| Compound | System | Theory | Remark | Adsorbate-induced vacuum level shift relative to the adsorbate-free surface [eV] |
|---|---|---|---|---|
| dehydrated amorphous SiO2 with strained, exposed Si sites and 1.4 free OH/nm² | intact adsorbed Hf(NEtMe)4, coverage = 0.69/nm2 | r2SCAN on r2SCAN+rVV10 geometries | one small patch, and a learned potential made the glass; the surface is metastable, as it has a lower form; at best metastable, as a reacted form is lower | -0.84 |
| Si(100)-2×1 surface saturated with H–Si–Si–OH dimers, all oriented the same way within a row | reacted acetic acid (inserted into a surface Si-Si bond), coverage = 0.85/nm2 | r2SCAN on r2SCAN+rVV10 geometries | other products may be lower | -0.32 |
| hydroxylated (-111) surface of monoclinic HfO2 with 2.3 terminal and 2.3 bridging OH groups per nm² | reacted HfBr4 (split into Br3Hf (on Hf and O) and Br (on Hf)), coverage = 0.76/nm2 | r2SCAN on r2SCAN+rVV10 geometries | other products may be lower | 0.93 |
| a-Si3N4 with 4.3 NH2/nm² and 4.3 NH/nm² | intact adsorbed BCl3, coverage = 0.86/nm2 | r2SCAN on r2SCAN+rVV10 geometries | one small patch, and a learned potential made the glass; the surface is metastable, as it has a lower form | 1.49 |